Simulation summary

Pa3Co3Sb4 [I-43d] by r²SCAN → Debye mean of the sound speeds 2.80 km/s, highest sound speed in any direction 4.76 km/s, lowest sound speed in any direction 2.37 km/s, acoustic impedance of a polycrystal 50.9 MRayl, least lattice thermal conductivity at 300 K by Cahill's model 0.67 W/(m K)